DFT results

## single Cr atom adsorbed on Ag(111)
PBEsol results
remark: the same calculation in r2SCAN+rVV10 missed its lab check on barriers
E$_{a}$ for hopping along the fast-diffusion direction: 0.046 eV